gas-phase reaction Rh(allyl)(C2H4)2 → Rh(allyl)(C2H4) + C2H4 by a collision-limit estimate on CCSD(T)//PBE0-D3(BJ) (remark: not checked against measurements) -> log10 of an upper bound on the high-pressure rate constant in s⁻¹ (200 °C) 4.5, log10 of an upper bound on the high-pressure rate constant in s⁻¹ (300 °C) 7.0, log10 of an upper bound on the high-pressure rate constant in s⁻¹ (400 °C) 8.6
tetragonal P42/nmc phase of Hf₀.₅Zr₀.₅O₂ with Ga (6.25% of cation sites) and Sc (6.25% of cation sites), charge-balanced by vacancies on 3.12% of the O sublattice, stress-free, one quasi-random Hf14Zr14Ga2Sc2O62 cell by LDA (remark: the same calculation in r2SCAN+rVV10 missed its lab check; a more distorted form of the stress-free polar phase is lower) -> energy relative to the polar Pca21 phase -40.3 meV per formula unit